Computed values

| compound | symmetry | theory | remark | result |
|---|---|---|---|---|
| C9H10AgNO2 | P21 | r²SCAN | - | r2SCAN band gap before spin-orbit correction 3.77 eV |
| CaPt3O4 | Pm-3n | HSE | - | calculated band gap 0.0 eV |
| Fr2RbTaTe4 | I-42m | r2SCAN+rVV10 | - | average atomic basin volume of francium from Bader analysis 45.9 Å³; average atomic basin volume of rubidium from Bader analysis 32.4 Å³; average atomic basin volume of tantalum from Bader analysis 19.2 Å³; average atomic basin volume of tellurium from Bader analysis 57.5 Å³ |
| ZrPdIn | P-62m | r²SCAN | - | optical reflectivity R at 450 nm 50 %; optical reflectivity R at 550 nm 57 %; optical reflectivity R at 633 nm 58 %; optical reflectivity R at 650 nm 57 % |
| TlCu2MnCl8 | P-1 | r2SCAN+U+rVV10 shifted to the HSE06 gap | - | static index of refraction (electronic only) 2.07; ε_∞ 4.30; real refractive index (589 nm) 2.26; double refraction at long wavelengths 0.264; Δn at 589 nm 0.552; E_onset (direct absorption, α = 1/μm) 1.76 eV |
| Cr2PaTiO8 | I-4m2 | r2SCAN+U | - | effective density of states in the valence band at 300 K 9.8e+19 cm⁻³; spacing between the uppermost valence band and the next one of like spin 0.02 eV; separation of the valence-band edges of the two spin channels 1.39 eV |
| Pd2CuGa6 | P-3m1 | r²SCAN | metallic, and in good metals electrons carry most of the heat | ratio of bulk to shear moduli (K/G) 3.96; longitudinal sound velocity v_L 4.28 km s⁻¹; sound velocity v_T (shear mode) 1.86 km s⁻¹; v_m 2.10 km s⁻¹; θ_D 244 K; κ_ph,min 0.68 W m-1 K-1 |
| Rh2SiSb | Pmn21 | r²SCAN | - | ρλ figure of merit along the worst transport axis 46.0 ×10⁻¹⁶ Ω m² |